First-principles data

| Crystal | Symmetry | System | Method | N(E) within ~0.2 eV of EF [states/eV per atom] |
|---|---|---|---|---|
| As2 Ni2 Sr1 | P4/nmm | keeping the SrPt2As2 lattice | BLYP | 0.737 |